With r2SCAN+rVV10, we obtain for a surface W atom (bonded to 10 W, and to F of the adsorbate; 0.1 Å above the adsorbate-free surface's top heavy atom) beside intact adsorbed HF on clean (110) surface of tungsten (adsorbate coverage of 0.88 per nm²) (remark: at best metastable, as a reacted form is lower) a shortest bond length W-W of 2.72 Å, a longest bond length W-W of 3.18 Å and a bond length W-F (to the adsorbate) of 2.38 Å.